When alpha-GaAsO4 (space group P3121) (+2% biaxial strain in the (0001) plane) is calculated with SevenNet-l3i5 (machine-learned potential), the elastic strain energy is 2.029 meV per atom and the average in-plane stress (tensile positive) is 1.083 GPa.
We ran PET-MAD-S 1.6 (machine-learned potential) on Au1 Ga1 Te2 (space group P3m1) (under biaxial strain of +2% in the (0001) plane) and found that its elastic strain energy is 7.797 meV per atom and its average in-plane stress (tensile positive) is 1.987 GPa.
When orthorhombic perovskite BaTiO3 (+1.5% strain along the [001] axis, no transverse cell relaxation) is calculated with PET-OMat-S+D3(BJ) (machine-learned potential), the elastic strain energy is 1.641 meV per atom and the σ (uniaxial, tension positive) is 2.575 GPa.
When Al1 Ga3 In1 P5 (space group R3m) (under biaxial strain of +0.75% in the (0001) plane) is calculated with PET-OMat-S (machine-learned potential), the elastic strain energy is 1.227 meV per atom and the average in-plane stress (tensile positive) is 1.180 GPa.
We ran SevenNet-l3i5 (machine-learned potential) on N3 Sc2 Y1 (space group Immm) ([100] axis strained uniaxially by -0.5%) and found that its elastic strain energy is 0.304 meV per atom and its σ (uniaxial, tension positive) is -1.535 GPa.
When O6 Sn1 Sr2 Ti1 (space group I4/m) (under biaxial strain of -0.5% in the (100) plane) is calculated with DFT-LDA, the elastic strain energy is 0.695 meV per atom and the average in-plane stress (tensile positive) is -1.844 GPa.
We ran MACE-MPA-0 (machine-learned potential) on Hf1 N1 Ti1 (space group Cmmm) ([010] axis strained uniaxially by -1.2%) and found that its elastic strain energy is 1.813 meV per atom and its σ (uniaxial, tension positive) is -3.533 GPa.
When O2 Si1 (space group I4/mmm) (-3% strain along the [100] axis, no transverse cell relaxation) is calculated with non-SCC DFTB (tight binding), the elastic strain energy is 3.710 meV per atom and the σ (uniaxial, tension positive) is -1.466 GPa.
When Br2 Cl2 Na1 Sb1 (space group Pm) (under biaxial strain of +1% in the (100) plane) is calculated with PBE+D3(BJ), the elastic strain energy is 0.508 meV per atom and the average in-plane stress (tensile positive) is 0.313 GPa.
We ran MACE-MPA-0 (machine-learned potential) on Ba1 Hf2 O6 Sn1 (space group Pmm2) (under biaxial strain of -0.8% in the (001) plane) and found that its elastic strain energy is 1.617 meV per atom and its average in-plane stress (tensile positive) is -2.186 GPa.
We ran SevenNet-l3i5 (machine-learned potential) on Nb3W3C5 (space group Cm) (-1.6% biaxial strain in the (001) plane) and found that its elastic strain energy is 4.985 meV per atom and its average in-plane stress (tensile positive) is -4.302 GPa.
When Bi1 Sb1 Se1 Te2 (space group Cm) (under biaxial strain of -1.5% in the (001) plane) is calculated with PBE+D3(BJ), the elastic strain energy is 2.754 meV per atom and the average in-plane stress (tensile positive) is -0.939 GPa.